Simulation summary

In3NPSb (space group Cm), neutral Sb vacancy (site 1 of 2), 36-atom cell by r²SCAN => average outward movement of the atoms coordinating the defect site -0.332 Å, displacement d_max of the most displaced host atom 0.995 Å
V2Pt3 (space group I4/mmm), (110) surface, 3.8 Å film by r²SCAN => computed band gap 0.0 eV
chalcopyrite CuAlS2, tellurium atom occupying a sulfur lattice site (Te_S), on 1 of 16 sublattice sites by SevenNet-0 (machine-learned potential) => energy of substitution 1.5 eV
InTaOBr4 (space group C2), sheet, 1 layer by HSEsol+SOC => electron affinity 5.0 eV
BeZnS2, (010) film, about 12 Å thick ({10-10} on the underlying hexagonal axes), with Se for the outermost S by MS-PBEl => electron affinity 2.6 eV
Sc10HfZrAg8 (space group I4/mmm) by BEEF-vdW (remark: doubtful: it includes the strain energy of another functional's geometry) => ΔE_mix vs. P4/mmm Sc5HfAg4 and P4/mmm Sc5ZrAg4 0.401 meV per atom
Zn5S2SeTe2 (space group Cm, monoclinic) by r2SCAN+rVV10 => computed lowest direct band-gap energy E_dir 1.552 eV
Ti2CuAl3 (space group P6_3/mmc, hexagonal), (10-10) slab, 4.4 Å thick film by GGA-PBEsol => work function φ 4.2 eV
K2NiPbN6O12 (space group Fm-3, cubic), neutral potassium monovacancy (V_K), supercell of 44 atoms by HSE06 => computed largest eigenvalue gap in the neighborhood of the Fermi level 2.870 eV, computed HOMO-LUMO gap 0.000 eV, total magnetic moment per cell 3 μ_B, highest spin magnetic moment among all atomic sites 1.450 μ_B
Ga12Sn3Sb6TeS2 (space group Fmm2, orthorhombic) by MACE-MPA-0+D3(BJ) (machine-learned potential) => compression modulus 51 GPa
Pt7Ag5 (space group C2/m), (001) surface, 20.6 Å film by GGA-PBEsol => E_surf 1.5 J m-2
Cd2SnPbPAs3 (space group P1, triclinic) by GGA-PBEsol => compression modulus 54 GPa
Sr2MgAg (space group P4/mmm, tetragonal), zinc atom occupying a magnesium lattice site (Zn_Mg), on 1 of 8 sublattice sites by GGA-PBEsol => DOS near EF (about ±0.4 eV) 0.793 states/eV per atom
MnGaGe (space group P4/nmm), Sb substituting for Ge, 1 in 8 by LDA => DOS near EF (about ±0.4 eV) 0.592 states/eV per atom, spin polarisation of the electronic states near the Fermi level -1.75 %, highest spin magnetic moment among all atomic sites 2.992 μ_B
In8Te3Se4S (space group P3m1, trigonal), neutral indium monovacancy (V_In) (site 4 of 8), supercell of 48 atoms by r2SCAN+D3(BJ) (remark: doubtful) => total magnetic moment per cell 0.458 μ_B, highest spin magnetic moment among all atomic sites 0.048 μ_B
LaIr4Ge6, film, in (001) orientation,, thickness: approx. 9 Å, indexing: ordered cell by rev-vdW-DF2 => work function φ 4.7 eV